| compound | symmetry | system | method | calculated Eg [eV] | measured |
|---|---|---|---|---|---|
| InSiO3 | P-31m | uniaxially strained by -3% along [1-100] | evGW0@r2SCAN | 4.51 | - |
| NiW5Nb6 | Immm | - | HISS | 0.00 | - |
| Ga3Co2Ti3 | P-62m | - | vdW-DF3-opt1 | 0.00 | - |
| PtRh3Cu2Al10 | Amm2 | on the lattice of Ag3PtCu2Al10 | PBEsol | 0.00 | - |
| scandium(III) telluride | Fddd | - | SCAN0 | 1.50 | - |
| C20H16Br4FeS8Se8 | P-1 | -0.5% uniaxial strain along [010] | rVV10 | 0.00 | - |
| Zr2ScLiO6 | R3 | - | HSE06 | 6.10 | - |
| CaLi2GeSe4 | I-42m | - | r2SCAN | 1.56 | - |
| Cu4Mg2SiGeS6Se2 | Cm | - | HSE06 | 2.07 | - |
| Sn2HfSSe5 | P3m1 | +1.5% strain along [1-100], no Poisson relaxation | B1WC | 1.44 | - |
| BiUTe | P4/nmm | (001) biaxial strain, ε = +3% | HISS | 0.00 | - |
| ordered Si0.5Ge0.5 | P4122 | - | B1WC | 1.04 | Si0.5Ge0.5 (alloy, amorphous): optical gap = 1.45 eV (film, hydrogenated a-Si,Ge:H, about 50 at.% Ge, glow discharge, Tauc plot) |
| Sn2HfS6 | C2/m | - | HSE12s | 1.60 | - |
| Cu3Pt6WMo2 | Cmmm | (001) biaxial strain, ε = -1% | HSE06 | 0.00 | - |
| ordered Ga0.2Al0.8Sb | I-4m2 | - | vdW-DF-C09 | 0.96 | Ga0.2Al0.8Sb (alloy, F-43m): band gap = 1.49 eV (300 K, cast ingot, p-type 8.6e17 to 2.8e18 cm-3, optical) |
| ordered Sc0.5In0.5N | P3m1 | uniaxially strained by -1.2% along [0001] | HSE06 | 1.79 | - |
| Cu5Sn2S7 | C2 | - | HSEsol | 0.00 | Cu5Sn2S7 (C2): optical gap = 1.45 eV (film, direct, p-type, 5.3e20 cm-3 holes, Tauc plot) |
| SnCo4Fe3 | P4/mmm | - | PBEsol+DMFT | 0.00 | - |
| SnZnAgNaS4 | I-4 | (100) biaxial strain, ε = +1% | HSE06 | 2.06 | - |
| niobium ditelluride | P-6m2 | uniaxially strained by -1% along [1-100] | HSE06+D3(BJ) | 0.00 | unstrained NbTe2 (phase not stated): band gap = 0 eV (metallic, no gap) |
| YLaSiN2O2 | P3m1 | - | DD-r2SCANH | 2.68 | - |
| Cs8SeSTe2 | P2/m | - | HSE06 | 2.55 | - |
| AuPd5C2 | C2 | - | HSE06 | 0.00 | - |
| ordered InTe0.5Se0.5 | P-6m2 | - | rev-vdW-DF2 | 0.00 | - |